First-principles data

* KSnS2 [R-3m]: DFT-PBEsol density of states N(E) averaged over approximately E_F ± 0.2 eV 0.792 states/eV per atom, average band velocity magnitude at E_F 2.363 10⁵ m/s, G_H 16.05 GPa, VRH Young's modulus 42.46 GPa, stiffness matrix element C11 56.73 GPa, stiffness matrix element C12 28.14 GPa
* Pr2ZnSi [P4/mmm]: PBEsol+SOC (remark: doubtful) density of states N(E) averaged over approximately E_F ± 0.2 eV 3.761 states/eV per atom
* NiSi [Pmmn], +2.4% shear strain between [100] and [001]: LAK density of states N(E) averaged over approximately E_F ± 0.2 eV 0.255 states/eV per atom, average band velocity magnitude at E_F 6.099 10⁵ m/s
* Ru4Co2PtNi [Amm2]: hybrid DFT (HSE06) (remark: doubtful: the cell isn't fully relaxed) density of states N(E) averaged over approximately E_F ± 0.2 eV 0.456 states/eV per atom, spin polarisation near the Fermi level 0.33 %, maximum spin magnetic moment on a single atom 2.235 μ_B
* CsCuAs [C2/m], -1.5% biaxial (100) strain at constant perpendicular cell length: r²SCAN+D3(BJ) density of states N(E) averaged over approximately E_F ± 0.2 eV 0.601 states/eV per atom
* TaNb6 [I4/mmm], (001) plane strained biaxially by +1.6%: DFT-PBEsol density of states N(E) averaged over approximately E_F ± 0.2 eV 1.521 states/eV per atom, mean in-plane normal stress in the tension-positive convention 3.225 GPa
* Hf2ZrCo [Cmc2_1], -1.6% strain applied along the [100] axis: hybrid DFT (HSE06) density of states N(E) averaged over approximately E_F ± 0.2 eV 0.745 states/eV per atom, strain energy 2.667 meV/atom, longitudinal stress in uniaxial tension (+) or compression (−) -2.934 GPa
* NiAuPd3Al [P-6m2]: DFT (r2SCAN) density of states N(E) averaged over approximately E_F ± 0.2 eV 0.426 states/eV per atom
* Zr2GaB [R-3m]: r²SCAN+SOC density of states N(E) averaged over approximately E_F ± 0.2 eV 0.430 states/eV per atom, average band velocity magnitude at E_F 5.025 10⁵ m/s
* SnSHCl [R3m]: rVV10 density of states N(E) averaged over approximately E_F ± 0.2 eV 0.367 states/eV per atom, average band velocity magnitude at E_F 2.446 10⁵ m/s
* Fe3Ni [P2/m]: rev-vdW-DF2 density of states N(E) averaged over approximately E_F ± 0.2 eV 1.028 states/eV per atom, average band velocity magnitude at E_F 2.677 10⁵ m/s, spin polarisation near the Fermi level -39.85 %, maximum spin magnetic moment on a single atom 2.474 μ_B
* AgAu5In2 [Pmm2], on the lattice of CoAu5In2: r²SCAN-L density of states N(E) averaged over approximately E_F ± 0.2 eV 0.312 states/eV per atom
* Nb2TiTaC4 [P3m1]: DFT (r2SCAN) (remark: doubtful) density of states N(E) averaged over approximately E_F ± 0.2 eV 0.447 states/eV per atom
* Mg7Tl [P-6m2]: DFT-PBEsol density of states N(E) averaged over approximately E_F ± 0.2 eV 0.413 states/eV per atom, G_H 16.46 GPa, VRH Young's modulus 43.19 GPa, stiffness matrix element C11 58.46 GPa, stiffness matrix element C12 25.07 GPa, stiffness matrix element C13 29.96 GPa
* ZrNi2Si2 [I4/mmm]: DFT-PBEsol density of states N(E) averaged over approximately E_F ± 0.2 eV 0.594 states/eV per atom, G_H 87.64 GPa, VRH Young's modulus 227.1 GPa, stiffness matrix element C11 276.1 GPa, stiffness matrix element C12 113.3 GPa, stiffness matrix element C13 150.8 GPa
* AgCu4NiSn2 [Pm]: BLYP density of states N(E) averaged over approximately E_F ± 0.2 eV 0.374 states/eV per atom